{"compound": "TaNbC", "space_group": "P3m1", "system": "V substituting for Nb, 16.7% V", "method": "LAK", "density of states within about 0.4 eV of the Fermi level [states/eV per atom]": 0.291}
{"compound": "Sc₃ZnGa₂", "space_group": "No. 123", "system": "Hg_Ga defect, 1 out of 8", "method": "BEEF-vdW", "density of states within about 0.4 eV of the Fermi level [states/eV per atom]": 0.669}
{"compound": "TiRhCo₂", "space_group": "No. 123", "system": "Ti_Rh⁰ defect, 32 atoms/cell", "method": "rev-vdW-DF2", "density of states within about 0.4 eV of the Fermi level [states/eV per atom]": 1.246}
{"compound": "La₅Sn₃Cl", "space_group": "No. 193", "method": "GGA-PBEsol", "density of states within about 0.4 eV of the Fermi level [states/eV per atom]": 0.848}